Calculations on the (11-20) surface plane of lanthanum platinum bismuthide (LaPtBi) [P6_3mc] (7.1 Å film) with DFT (PBEsol) (remark: doubtful: the gap is so narrow that the bands may be crossed or inverted) yield a calculated smallest direct gap of 0.034 eV.
With HSE06 hybrid DFT, we obtain for Ga2BAs3 [I-4m2] a calculated smallest direct gap of 1.369 eV.
Calculations on Ga2SeS [R3m] with rev-vdW-DF2 yield a calculated smallest direct gap of 1.028 eV.
With HSE06 hybrid DFT, we obtain for a (110) film of Cs2RbScF6 (about 13 Å thick (on the ordered crystal's own axes), with Br for the outermost F) a calculated smallest direct gap of 3.248 eV.
With HSE06 hybrid DFT, we obtain for a (100) film of AgZnVO4 (about 8 Å thick) a calculated smallest direct gap of 3.730 eV.
Calculations on the (100) surface plane of AgCu2PSe4 [I-42m] (5.7 Å film) with HSE06 hybrid DFT yield a calculated smallest direct gap of 2.452 eV.
Calculations on the (010) surface plane of Cd5S2Se2Te [Cm] (8.6 Å film) with HSE06 hybrid DFT yield a calculated smallest direct gap of 2.359 eV.
With HSE06 hybrid DFT, we obtain for the (110) surface plane of Sr2OsH6 [Fm-3m] (10.7 Å film) a calculated smallest direct gap of 2.653 eV.
With HSE06 hybrid DFT, we obtain for the (110) surface plane of RbKS [Pnma] (10.6 Å film) a calculated smallest direct gap of 2.400 eV.
With HSE06 hybrid DFT, we obtain for the (010) surface plane of BaAgBiS3 [P2_1/m] (8.2 Å film) a calculated smallest direct gap of 2.432 eV.
Calculations on the (11-20) surface plane of KAuCl2 [P6_3/mmc] (12.4 Å film) with r2SCAN meta-GGA yield a calculated smallest direct gap of 3.851 eV.
With EV93, we obtain for the (010) surface plane of RbSr2TaO5 [Immm] (12.5 Å film) a calculated smallest direct gap of 1.337 eV.